Within r²SCAN, N on O's site in cubic Y2O3 in Ia-3 (charge +2, C1 symmetry) is found to have a bond length N-O (at the defect) of 1.393 Å and a net spin moment of 1 μB.
extra O atom at an interstitial site near the amorphous ZrO2/amorphous Al2O3 interface (2.7 Å into the amorphous ZrO2 from interface 1, bonded to 1 Al + 1 O at charge +2, bonded to 3 Al at charge -2) was studied in HSE06 (remark: one site in one model; includes a wider rearrangement of the stack; the defect moves or rebonds away from this site; not converged with the cell's size; its depth differs with its charge; this method missed its lab check), where its effective correlation energy U (charge 0) equals 1.08 eV and its effective correlation energy U (charge -1) equals -0.72 eV.
interstitial C near the interface of SiO2 on the polar faces of 4H-SiC (model 3) (0.6 Å into the amorphous SiO2 from interface 2, the C face, (000-1), of 4H-SiC against SiO2, bonded to 1 C + 1 O at charge +2, bonded to 1 C + 1 H + 2 Si at charge -2) was studied in r²SCAN (remark: one site in one model; includes a wider rearrangement of the stack; the defect moves or rebonds away from this site; not converged with the cell's size; the same calculation in HSE06 missed its lab check), where its transition level above valence band of 4H-SiC (+1/0) equals 0.58 eV.
Within HSE06 on r2SCAN+rVV10 geometries, non-polar orthorhombic (Pbcn) ZrO2 with N on 3.12% of the anion sites and Cl on 3.12% of the anion sites (stress-free, Zr32O60N2Cl2 cell) (remark: not checked against measurements) is found to have a theoretical band gap (counting any defect levels) of 5.35 eV.